Calculated properties

scandium impurity at the CSL Σ5 (310)[001] symmetric tilt boundary in fcc copper (solute coverage of one atom per 0.81 nm²) was studied in RPBE (remark: only its sign in r2SCAN was checked against measurements), where its Rice-Wang change in work of separation per solute atom, solute left in its as-cleaved position (negative if embrittling) equals 0.92 eV. perovskite SrTiO3 ((110) film at +0.5% biaxial strain, space group Cc, pseudocubic axes a ≤ b) was studied in GGA-PBEsol (remark: not checked against measurements; functionals disagree on how polar it is; the cell is polar, so this may be a frozen ferroelectric's response; omits the quantum motion that keeps real SrTiO3 non-polar), where its P_ionic from formal oxidation states equals 15.6 μC/cm2. a 5-layer stack of GaS in AbbA CaaC AbbA CaaC AbbA stacking (stacking listed bottom to top, anions in uppercase) was studied in optB86b-vdW (remark: not checked against measurements), where its mean on-site electrostatic potential of layer 2 with respect to that of layer 1 (layers labeled from the bottom) equals 21.6 mV, its mean on-site electrostatic potential of layer 3 with respect to that of layer 2 (layers labeled from the bottom) equals -15.2 mV, its mean on-site electrostatic potential of layer 4 with respect to that of layer 3 (layers labeled from the bottom) equals 15.2 mV and its mean on-site electrostatic potential of layer 5 with respect to that of layer 4 (layers labeled from the bottom) equals -21.6 mV. the gas-phase dissociative ionization e⁻ + P(OEt)3 → P(OEt)2⁺ + OEt + 2 e⁻ was studied in r2SCAN-D4//ωB97X-D3(BJ) (remark: not checked against measurements; a structure keeps a stray imaginary mode), where its thermochemical onset at 0 K equals 9.94 eV. Within ωB97X-D3(BJ), the transition state of the gas-phase ligand exchange MoCl4 + SiH3N(CH3)2 → Mo(N(CH3)2)Cl3 + SiH3Cl (triplet pathway) is found to have a magnitude of the imaginary vibrational frequency of 92 1/cm, a sum of Hirshfeld atomic charges Σq over the fragment from reactant 1 of -0.06 e and a fragment spin population of reactant 1 of 1.95. A C atom (in C4F6; bonded to 2 C and F; one of 2 alike) of reacted hexafluorobutadiene (inserted into a surface Ge-Si bond) on H/Si0.5Ge0.5(100)-(2×1) with two H per dimer, one on each atom (coverage = 0.82/nm2) was studied in PBEsol ΔSCF on r2SCAN+rVV10 geometries (remark: its lab check passed, but had no case like this; one random arrangement of the alloy; other products may be lower; less sure, as electrons probably drifted into a level that the hole pulls down), where its BE(C 1s) relative to E_vac of the surface prior to adsorption (single-line experimental calibration) equals 291.82 eV. Within r²SCAN, an In atom (bonded to 4 O and 1 H; to 5 O without the defect; 2.16 Å from the defect) at an O vacancy holding one H (charge +1; as H on metal; the missing O was bonded to 3 In; nearest metals In at 2.1 Å, In at 2.3 Å, In at 2.5 Å, In at 3.1 Å and In at 3.2 Å) in In-Zn-O in the amorphous phase (In:Zn at. ratio 5:1) (remark: not checked against measurements; a learned potential made the glass; without the cell's charged background, about 0.2 eV higher per unit of positive charge; with the core hole its sign may differ) is found to have an In 1s BE shift (initial state only) vs. mean In BE of the defect-free film of 0.44 eV and a change in the atom's initial-state In 1s binding energy on introducing the defect of 0.53 eV. Within RPBE//rev-vdW-DF2, atomic oxygen bound to Ir(111) in the presence of 1.9 preadsorbed acac ligands per nm² (1.61 nm² cell, acac: acetylacetonate) (remark: the same calculation in rev-vdW-DF2 missed its lab check on clean surfaces; the clean surface's cell may differ in width) is found to have a ΔΔE_ads vs. clean surface (positive = weaker binding) of -0.13 eV.